## CoCu4O5 (P3m1, trigonal)
PET-OMat-S (machine-learned potential) results
lowest optical phonon at the zone centre (negative if imaginary): 18.84 cm⁻¹

## InGaPAs (P3m1, trigonal), uniaxially strained by -3% along [0001], zero transverse strain
HSE06@PBE results
calculated band gap: 0.9 eV

## TiSi (Cmmm, orthorhombic), -1% isotropic strain within the (010) plane
MACE-MPA-0 (machine-learned potential) results
remark: without LO-TO splitting
highest zone-center phonon frequency: 393 cm⁻¹

## HCl (I4mm), at 3 GPa
rev-vdW-DF2 results
mean electron effective mass: 0.58 electron masses